DFT results

crystal & space group & system & functional & remark & result & measured \\
\hline
Fe4PtNi3 & C2/m & +1.5% biaxial strain in the (001) plane & PBE & - & atomic volume 12.2 A^3/atom & - \\
ZrO2 & P42/nmc & - & PBE & - & minimum optical phonon frequency ω_min at the Γ point (imaginary modes negative) 96.41 cm⁻¹ & - \\
TiS2 & P-3m1 & +3% biaxial strain in the (0001) plane, other dimensions held & GFN1-xTB (tight binding) & doubtful: it relaxed to a cell whose proportions differ from the given one's by over 8% & minimum optical phonon frequency ω_min at the Γ point (imaginary modes negative) 204.5 cm⁻¹ & - \\
Co2Hg3Tl & Fd-3m & - & PBE & - & unit-cell parameter a 12.34 Å & - \\
LiNaO & P4/nmm & - & PBEsol & - & static dielectric constant κ 10.0 & - \\
Ga2PAs & P3m1 & P3m1 order with 33% unlike pairs & PET-OMat-S+D3(BJ) (machine-learned potential) & - & atomic volume 21.5 A^3/atom & - \\
YScInN3 & I4mm & +4.5% biaxial strain in the (110) plane, other dimensions held & PBE & doubtful & hole effective mass (harmonic mean over directions) 0.329 m₀ & - \\
Cs4AlNbBr12 & R-3m & - & SevenNet-l3i5 (machine-learned potential) & - & VRH shear modulus G 3.02 GPa; aggregate Young's modulus Y (VRH) 7.93 GPa; C11 13.13 GPa; C12 5.31 GPa; C13 4.20 GPa; C33 10.49 GPa & - \\
ZrSiO4 & F-43m & - & MACE-MPA-0 (machine-learned potential) & - & VRH shear modulus G 15.52 GPa; aggregate Young's modulus Y (VRH) 44.27 GPa & ZrSiO4 (phase not stated): shear modulus = 109 GPa (isotropic average); ZrSiO4 (zircon, I41/amd): Young's modulus = 226 GPa (ceramic, 293 K, sintered thin rods) \\
PbCdSSe & R3m & +1% uniaxial strain along [0001] & PBE & - & calculated E_gap 0.66 eV & - \\
Sr2LaRuO6 & R-3 & -3% biaxial strain in the (11-20) plane & PBE & - & atomic volume 14.6 A^3/atom & - \\
Li2TaNbO6 & R3 & +1% biaxial strain in the (0001) plane & PBE & - & calculated E_gap 4.09 eV & - \\
FeCoNi2 & Pmm2 & -0.5% uniaxial strain along [001] & r2SCAN & - & calculated E_gap 0.00 eV & - \\
tetragonal KNbO3 & - & -1.6% biaxial strain in the (001) plane & RPBE & - & calculated E_gap 1.63 eV & - \\
AgAl & P-6m2 & - & revPBE & without LO-TO splitting & top zone-centre optical mode 239 cm⁻¹ & - \\
ZrSnS4 & - & two-dimensional (2D) nanosheet, -0.5% biaxial strain in its plane & HSE06@PBE & - & VBM depth below vacuum 7.17 eV & - \\
VPtTe4 & P2/m & - & LDA (VWN) & - & density of states N(E) averaged over approximately EF ± 0.2 eV 0.652 states/eV per atom; electron spin polarization in an energy window around EF 47.80 %; largest local spin magnetic moment μ_spin 1.477 Bohr magnetons & - \\
WMoO6 & Pm & +2% biaxial strain in the (001) plane & GW (G0W0 from PBE) & - & calculated minimum direct band gap 3.988 eV & - \\
SiGe2N4 & P2_1/m & +3% biaxial strain in the (010) plane & PBEsol & - & atomic volume 12.3 A^3/atom & - \\
LiFeTiO4 & C2 & - & PBE & - & E_form -2.20 eV per atom & - \\
HfNF & F-43m & -3.6% uniaxial strain along [111] & PET-MAD-S 1.6+D3(BJ) (machine-learned potential) & - & atomic volume 11.1 A^3/atom & - \\
wurtzite HgSe & P63mc & - & HSE06+D3(BJ) & - & calculated E_gap 0.00 eV & HgSe (F-43m): band gap = 0.0 eV (zero-gap material) \\
SrPbSn2O6 & I-42m & -1.5% uniaxial strain along [110], other dimensions held & SevenNet-0 (machine-learned potential) & - & strain-induced change in total energy 2.315 meV/atom; longitudinal stress in uniaxial tension (+) or compression (−) -3.612 GPa & - \\
MnS2 & Fd-3m & - & WC & - & net spin moment 0.93 μB per atom & - \\